Simulation summary

Crystal  System  Method  Remark  Result
low-cristobalite SiO2(101) surface with 4.9 F per 100 Å²  etch step (*O)3SiF + ClF3(g) → (*O)2SiF2 + *OClF2 (ClF3 breaking the Si-O back bond), 1.63 nm² slab model  r2SCAN+rVV10  this method missed its lab check on barriers; a lower path may exist; other bonds change too  ΔE‡_rev 0.17 eV
Si(110) with a single hydrogen atom chemisorbed on each first-layer silicon atom  etch step (*Si)SiF3 + HF(g) + HF(g) → *SiH + HF(g) + SiF4(g) (HF breaking the last Si-Si back bond, with a second HF as the proton's relay; once the site has reacted with 2 HF), 1.25 nm² slab model  rev-vdW-DF2//r2SCAN+rVV10  r2SCAN+rVV10 missed its lab check on barriers; may include the relief of strain in an etched pit  ΔE‡_rev (from an intermediate) 4.12 eV